Simulation summary

At the r²SCAN+rVV10 level, Cs2Se2 (Pbam) shows an enthalpy of formation of -1.18 eV atom⁻¹.
At the r2SCAN level, HoMo2SbO9 (C2/c) shows an enthalpy of formation of -2.40 eV atom⁻¹.
At the r²SCAN+rVV10 level, C8H6IN3 (Pna2_1) shows an enthalpy of formation of 0.12 eV atom⁻¹.
According to r2SCAN, MnPd6As (P4/mmm) has an enthalpy of formation of -0.29 eV atom⁻¹.
According to r2SCAN, NdDy3S6 (P2_1/m) has an enthalpy of formation of -2.42 eV atom⁻¹.
According to r²SCAN+rVV10, C6H6AgNO2 (P2_1/c) has an enthalpy of formation of -0.20 eV atom⁻¹.
At the r2SCAN level, Ti4BBi2 (I4/m) shows an enthalpy of formation of -0.44 eV atom⁻¹.
At the r2SCAN level, CeReH9 (P6_3/mmc) shows an enthalpy of formation of -0.25 eV atom⁻¹.
According to r²SCAN+rVV10, C14H6Ag2N2O10U (P-1) has an enthalpy of formation of -0.71 eV atom⁻¹.
At the r²SCAN+rVV10 level, RbLiHgSe2 (I-4m2) shows an enthalpy of formation of -1.02 eV atom⁻¹.
At the r2SCAN level, Sc3AgN (P4/mbm) shows an enthalpy of formation of -1.00 eV atom⁻¹.
According to r2SCAN, Y2Ni3RhSi4 (P-4m2) has an enthalpy of formation of -0.94 eV atom⁻¹.
At the r2SCAN level, Hf2ZrTiN4 (P2/m) shows an enthalpy of formation of -1.89 eV atom⁻¹.
At the r2SCAN level, Ir3InB2 (Pmma) shows an enthalpy of formation of -0.22 eV atom⁻¹.
According to r2SCAN, SrMnAs2 (P4/nmm) has an enthalpy of formation of -0.90 eV atom⁻¹.
At the r2SCAN level, La2MgCu3 (P-3m1) shows an enthalpy of formation of -0.10 eV atom⁻¹.